Simulation summary

| Crystal | Space group | Functional | Result |
|---|---|---|---|
| SnHgAg2Te3S | Cm | r2SCAN | electron-phonon coupling λ with 0.05 holes per atom in r2SCAN 0.29; logarithmic mean energy of the phonons that couple with 0.05 holes per atom in r2SCAN 5.2 meV; superconducting temperature by anisotropic theory with 0.05 holes per atom in r2SCAN 0.0 K; superconducting temperature with 0.05 holes per atom in r2SCAN 0.0 K |
| Re2Ta3TiC | Fd-3m | r2SCAN | formation energy -0.5 eV/atom |
| Sc3Ti5C8 | R-3m | r2SCAN | bulk modulus 219 GPa |
| CuTlO | P2_1/m | perturbation theory (r²SCAN+U) | electronic permittivity, as AMSET was given it 7.3 |